DFT results

DFT (r2SCAN) predicts that the (110) surface of TaNbWMo (space group P4mm) (9.0 Å film) has a ⟨dNN⟩ of 2.730 Å, a film thickness measured between the outermost atomic centers of 6.776 Å and a shortest interatomic contact of 2.719 Å.

DFT (r2SCAN) gives Cr1 Mo2 N2 Ta1 (space group P4mm, No. 99) a unit cell dimension a of 3.058 Å and a lattice parameter c of 7.622 Å.

DFT (LDA) gives the (0001) surface of Co9 Mo1 Ta2 (space group P-3m1, No. 164) (18.6 Å film) (remark: doubtful: it includes the strain energy of another functional's geometry) a surface energy of 3.44 J/m².

mBEEF gives neutral antisite cobalt on the ruthenium sublattice (Co_Ru) (site 1 of 4) in Al8 Co1 Ru7 (space group Cmmm, No. 65) (32-atom cell) an electronic density of states near the Fermi level (within about 0.4 eV) of 0.669 states/eV per atom.

DFT (r2SCAN) gives the (100) surface of Br1 H1 K2 O1 (space group P21/m, No. 11) (6.3 Å film) an ionization energy of 4.70 eV.

DFT (PBEsol) predicts that Cr1 Ru4 Ti3 (space group P4/mmm, No. 123) has an enthalpy of formation of -0.48 eV/atom.

DFT (r2SCAN) predicts that Ge1 Hf1 Ta1 (space group I4/mmm, No. 139) has an electronic density of states near the Fermi level (within about 0.2 eV) of 0.378 states/eV per atom.

DFT (r2SCAN) predicts that the (110) surface of Cd1 Te2 Zn1 (space group Pmc21, No. 26) (3.8 Å film) has a surface energy of 0.23 J/m².

HISS predicts that Cs2CaSe2 (space group C2/c) has a computed largest gap near EF of 3.401 eV and a computed E_gap (HOMO-LUMO) of 3.401 eV.

r2SCAN+rVV10 gives Fe substituting for Cu (site 1 of 2) in RhCu3 (space group I4/mmm) (1 in 24) an energy of substitution of -0.14 eV.

DFT (r2SCAN) gives C substituting for B in Nb2RuB2 (space group P4/mnc) (1 in 16) an energy of substitution of 1.42 eV.

DFT (r2SCAN) predicts that Be2 Hf1 (space group P6/mmm, No. 191) has a unit cell dimension a of 3.775 Å and a lattice parameter c of 3.169 Å. Measurements on it find a = 3.787, c = 3.159 Å (AlB2 type).

PBEsol+DMFT gives Cu1 O1 S2 Sr2 (space group Immm, No. 71) a long-time d-shell moment in the paramagnet (maximum over sites) of 0.014 μB, a maximum equal-time d-shell moment of 0.407 μB and a quasi-particle mass in units of the bare band mass of 1.004.

mTASK predicts that substitutional chromium on the zirconium site (Cr_Zr) in cubic perovskite barium zirconate (25% Cr) has a net magnetic moment of the simulation cell (spin only) of 2 μB and a largest local magnetic moment (spin contribution) of 2.496 μB.

HSE12s gives substitutional magnesium on the palladium site (Mg_Pd) (site 1 of 2) in D022 TaPd3 (space group I4/mmm, No. 139) (1 in 27) an electronic density of states near the Fermi level (within about 0.4 eV) of 0.304 states/eV per atom.

hybrid DFT (HSE06) predicts that the (100) surface of GdScSi (space group I4/mmm) (4.2 Å film) (remark: doubtful: it includes the strain energy of another functional's geometry) has a surface energy of 1.21 J/m².

sX-LDA gives the (10-10) surface of CsKNa2Te2 (space group P-3m1) (13.9 Å film) a conduction band minimum below the vacuum level of 2.86 eV.

DFT (r2SCAN) gives Ga4 Ir1 Pd3 Y2 (space group P-4m2, No. 115) an electronic density of states near the Fermi level (within about 0.4 eV) of 0.504 states/eV per atom.

HSE12s predicts that a neutral platinum-site vacancy (V_Pt) in PtGe2 (platinum digermanide) (space group P-1, No. 2) (36-atom cell) has an electronic density of states near the Fermi level (within about 0.4 eV) of 0.344 states/eV per atom.

SevenNet-l3i5 (machine-learned potential) predicts that V4Fe4Ir5 (space group I4/m) has an elastic stiffness c44 of 140.3 GPa, a ν (Hill average) of 0.368, a longitudinal acoustic velocity (polycrystalline average) of 4.931 km s⁻¹, a polycrystalline shear wave velocity of 2.254 km s⁻¹ and a ΘD (elastic) of 321.6 K.

DFT (r2SCAN) gives the (101) surface of Ga1 Ni1 Zr4 (space group P4/mcc, No. 124) (6.1 Å film) an electronic density of states near the Fermi level (within about 0.2 eV) of 1.147 states/eV per atom.

DFT (r2SCAN) gives Ta8Pd (space group I4/mmm) an electronic density of states near the Fermi level (within about 0.4 eV) of 0.815 states/eV per atom.

hybrid DFT (HSE06) gives a (001) film of Hf1 O4 Sn1 (about 10 Å thick (on the ordered crystal's own axes), with S for the outermost O) a conduction band minimum below the vacuum level of 5.38 eV.

MS0 gives substitutional antimony on the iridium site (Sb_Ir) in CaIrO3 (calcium iridate) (space group P6322, No. 182) (1 in 6) an electronic density of states near the Fermi level (within about 0.4 eV) of 0.407 states/eV per atom.